Q: What does ωB97M-V/SMD//B3LYP-D4 with 12 explicit outer waters and a learned potential's vibrations give for the aqueous conversion of [Ti(H3SiO4)(OH)5]²⁻ (octahedral, singlet, ligand bound by 1 O, protonated at O ×3) to [TiO(H3SiO4)(OH)3]²⁻ (square pyramidal, singlet, ligand bound by 1 O, protonated at O ×3) (balanced by liquid water; ligand, in any protonation state: silicate) (remark: not checked against measurements; unsure by about 10 kJ/mol)?
A: The ΔG°(25 °C) is 5.0 kJ/mol.